DFT results

At the r2SCAN+rVV10 level, a slab model of the monoclinic HfO2 (001) surface (P21/c, free-standing, 6 cation layers) (2×1 cell, bare, doped with 2 Gd for Hf and 1 O vacancy per 53 Å² cell, dopants in the second cation layer) (remark: not checked against measurements; includes a move of the O vacancy to the surface) shows a ⟨ECoN⟩ of Gd of 5.95, a mean gadolinium bond length ⟨d⟩ of 2.261 Å, an average Bader charge on the gadolinium atoms of 2.09 e, a shortest Gd–Gd distance of 3.41 Å, a minimum distance r_min from Gd to the O vacancy site of 3.93 Å and an average change in host bond vectors far from the dopant sites of 0.04 Å.